Calculated properties

compound	space group	system	theory	result
orthorhombic TaWMo	Fmm2	(100)-oriented surface, 6.4 Å thick film	DFT-PBEsol	mean distance to the nearest neighbour 2.586 Å; distance between the film's outermost nuclei 4.786 Å; shortest distance between two atoms 2.537 Å
Hf2ZrCN2	Imm2	(010) surface, 6.8 Å film	DFT-PBEsol	work function 2.61 eV